First-principles data

At the HSE06@PBE level, Cs<sub>3</sub>Bi<sub>2</sub>AsF<sub>18</sub> (P-3) shows a calculated bandgap energy of 5.20 eV.
At the MACE-MPA-0 (machine-learned potential) level, a neutral O-site vacancy (V<sub>O</sub>) (4-fold site) in sodium lithium niobium oxide NaLiNb<sub>2</sub>O<sub>6</sub> (R3) (40-atom supercell, elemental reference states) shows a formation energy of 4.29 eV.
At the PBE level, the (010) surface of GeSiO4 (Cc) (4.4 Å film) shows an electron affinity (EA) of 4.12 eV.
At the PBEsol level, neutral interstitial N (N<sub>i</sub>) in D019 WCo<sub>3</sub> (tungsten-rich, 24 atoms/cell) shows a formation energy of 0.78 eV.
At the LDA level, Zn substituting for Al in Ti4InAlC2 (P-6m2) (1 in 4) shows an a-axis lattice constant of 3.048 Å, a lattice parameter c of 13.70 Å, a ⟨d⟩ from the doped site to its 12 NNs of 2.942 Å and a lattice volume change on a per-atom basis of -0.087 %.
According to PBEsol+D3(BJ), Na<sub>4</sub>Mg<sub>2</sub>Se<sub>3</sub>S (Fmm2) has a m<sub>e</sub>* of 0.25 m_e.
At the r2SCAN level, a neutral Si-site vacancy (V<sub>Si</sub>) in SiO<sub>2</sub> (Ima2) (oxygen-rich, 48 atoms/cell) shows a formation energy of 7.56 eV.
At the PBEsol level, substitutional In on the Al site (In<sub>Al</sub>) (12-fold site) in intermetallic IrCuAl<sub>2</sub> (Cmme) (+1.2% biaxial strain in the (010) plane (indexed on the ordered cell), 1 in 16) shows a density of states N(E) averaged over approximately E<sub>F</sub> ± 0.4 eV of 0.090 states/eV per atom.
At the SevenNet-l3i5 (machine-learned potential) level, Ta substituting for Ti in cubic SrTiO3 (Pm-3m) (1 in 7) shows a substitutional energy of 0.45 eV.
According to r2SCAN, the (010) surface plane of BeZn<sub>2</sub>S<sub>2</sub>Se (Imm2) (d<sub>slab</sub> = 16.7 Å) has a valence band maximum below the vacuum level of 6.05 eV.
According to PBEsol, HfZr<sub>3</sub>Si<sub>4</sub>C<sub>8</sub> (Cm) has a harmonic average of the effective mass of holes over crystal directions of 1.810 m_e and a mixing enthalpy with respect to Cm HfSiC<sub>2</sub> and Cm ZrSiC<sub>2</sub> of 2.492 meV atom⁻¹.
At the PET-MAD-S 1.6 (machine-learned potential) level, substitutional P on the C site (P<sub>C</sub>) (site 5 of 6) in NbSiC<sub>2</sub> (P3m1) (sublattice concentration 1/18) shows a substitutional energy of 0.22 eV.
According to PBEsol, the (10-11) surface plane of A-La<sub>2</sub>O<sub>3</sub> (d<sub>slab</sub> = 11.8 Å) has a surface energy per unit area of 1.25 J/m2.
According to PBE+D4, a neutral In-site vacancy (V<sub>In</sub>) (site 1 of 2) in indium gallium aluminum nitride InGaAlN<sub>3</sub> (Cm) (24-site supercell) has a total spin moment per cell of 3 μ_B and a maximum local spin moment of 0.515 μ_B.
At the PBE+D3 level, the (100) surface of ZnSnO3 (C2/m) (10.4 Å film) shows a valence band maximum below the vacuum level of 6.75 eV.
According to PBE+U, Cd<sub>2</sub>ZnS<sub>2</sub>Se (P3m1) has a calculated largest spacing between adjacent energy levels near the Fermi level of 1.074 eV and a calculated highest occupied to lowest unoccupied eigenvalue gap of 1.074 eV.
At the SevenNet-l3i5 (machine-learned potential) level, a neutral O-site vacancy (V<sub>O</sub>) (site 4 of 4) in magnesium zinc oxide Mg<sub>5</sub>ZnO<sub>6</sub> (Cmmm) (24-atom supercell, elemental reference states) shows a formation energy of 5.45 eV.
At the optB88-vdW level, the (001) surface of rock-salt MnO (Fm-3m) (8.7 Å film) (remark: not the ground state) shows a work function Φ of 3.09 eV.
At the MS2 level, substitutional Sn on the Ga site (Sn<sub>Ga</sub>) (site 2 of 3) in gallium aluminum sulfide Ga<sub>3</sub>AlS<sub>6</sub> (R3) (sublattice concentration 1/9) (remark: doubtful: the moment doesn't fit the electron count, so bands are partly filled on this k-mesh) shows a calculated largest spacing between adjacent energy levels near the Fermi level of 1.101 eV and a calculated highest occupied to lowest unoccupied eigenvalue gap of 0.000 eV.
According to r2SCAN, substitutional Br on the Te site (Br<sub>Te</sub>) in Hf<sub>3</sub>SSe<sub>4</sub>Te (P3m1) (sublattice concentration 1/4) (remark: doubtful: it includes the strain energy of another functional's geometry) has a substitutional energy of -0.90 eV.
At the HSEsol level, the (001) surface of MgO (Pm-3n) (6.6 Å film) shows a calculated minimum vertical band gap of 1.655 eV. In the lab, bulk MgO (magnesia, Fm-3m) shows a band gap of 7.8 eV.
According to RPBE, the (11-20) surface of Hg2SeTe (R3m) (9.1 Å film) (remark: doubtful: it includes the strain energy of another functional's geometry) has a surface energy per unit area of 0.04 J/m2.
At the PBE level, a (001) thin film of CoNiGeSi (film thickness ~9 Å, plane indexed on the ordered lattice, Pt replacing the outermost Co atoms) shows a work function Φ of 4.67 eV.
According to r2SCAN, the (100) surface plane of Zn<sub>3</sub>SSe<sub>2</sub> (Cmc2<sub>1</sub>) (d<sub>slab</sub> = 11.7 Å) has an electron affinity (EA) of 3.53 eV.